{"formula": "potassium silver antimonide K3Ag3Sb2", "sg": "R-3m", "xc": "DFT (r2SCAN)", "electron effective mass [m_e]": 0.29}
{"formula": "tantalum molybdenum selenide TaMoSe4", "sg": "Pm", "case": "sheet, 1 ML", "xc": "HSE12s", "computed band gap [eV]": 0.0}